Simulation summary

- Li-Mn-Pt compound Li5MnPt6 [Immm]: PBEsol+DMFT (remark: not the ground state) largest screened d-shell local moment in the paramagnetic phase 3.940 μ_B, highest instantaneous on-site magnetic moment of the d electrons 4.045 μ_B